* MoN (Pnma), dissolved Ca, rich limits set by the pure elements or spontaneous vacancies, ignoring other compounds: DFT-r2SCAN (remark: this method missed its lab check; the perfect host can distort, which makes this less sure; this route is in doubt) equilibrium activation energy of diffusion by Mo vacancies, from its most stable site (Mo-rich) 3.48 eV, equilibrium activation energy of diffusion by Mo vacancies, from its most stable site (N-rich) 2.45 eV